Simulation summary

Within harmonic transition-state theory on optB88-vdW//rev-vdW-DF2, the reaction RhCl(CO)₂* + B* → Rh(CO)₂* + BCl* on the Rh(111) surface (remark: the same calculation in rev-vdW-DF2 missed its lab check on barriers; a ligand is bound by another atom than usual) is found to have a log10 of the reverse reaction rate per site in s⁻¹ at unit coverages and 300 °C of 5.4.